Computed values

Calculations on a neutral Al vacancy (site 2 of 3) in La2Cu3ZnAl4 [P-4m2] (30-atom cell) with PBEsol yield a density of states within about 0.4 eV of the Fermi level of 0.626 states/eV per atom.
Calculations on monoclinic In2BiSbTe6 [Pm] with r2SCAN+D3(BJ) yield a volume of 32.7 Å³ per atom.
With HSE06, we obtain for a neutral vacancy on the Y sublattice (V_Y) (next to 8 Cu and 4 Si) in orthorhombic Cu3Y2Si [Fmmm] (36-atom cell, from the pure elements) (remark: doubtful: it includes the strain energy of another functional's geometry) a formation energy of 3.74 eV.
Calculations on a neutral vacancy on the Ta sublattice (V_Ta) in trigonal tantalum digermanide [P3212] (27-atom cell) with r2SCAN+rVV10 yield a density of states within about 0.4 eV of the Fermi level of 0.314 states/eV per atom.
Calculations on substitutional Er on the Lu site (Er_Lu) (site 2 of 2) in monoclinic ZnLu2O4 [C2/m] (1 in 8) with PBEsol yield a lattice constant a of 13.13 Å, a lattice constant b of 3.446 Å, a lattice constant c of 9.609 Å, a mean distance from the doped site to its 7 nearest neighbours of 2.310 Å and a change in volume per atom of 0.514 %.
With HSE06+D3(BJ), we obtain for an atomically thin sheet of trigonal InGeTe3 [P-31m] (2 layers) a calculated band gap of 1.37 eV.
Calculations on an atomically thin sheet of rhombohedral HfSHBr [R3m] (1 layer) with r2SCAN+D3(BJ) yield an electron effective mass of 2.20 electron masses.
With PBEsol, we obtain for Mg2FeGa3 [P63/mmc] a bulk modulus of 86 GPa.
With PET-OMat-S (machine-learned potential), we obtain for substitutional Au on the Mg site (Au_Mg) in orthorhombic barium magnesium fluoride [Cmcm] (1 in 4) a substitution energy of 8.59 eV.
With PET-MAD-S 1.6 (machine-learned potential), we obtain for monoclinic Hf5C4N(100) [C2/m] (9.4 Å film) a surface energy of 4.30 J/m².
Calculations on neutral antisite Co on the Ta sublattice (Co_Ta) in orthorhombic Co2Ru4NbTa [Pmm2] (32-atom cell, from the pure elements) with WC (remark: doubtful: it includes the strain energy of another functional's geometry) yield a formation energy of 2.17 eV.
Calculations on Ni substituting for Cu in Sr2CuO2At [R-3m] (1 in 4) with r²SCAN yield a net spin moment of the cell of 1 μB and a largest spin moment on one atom of 0.840 μB.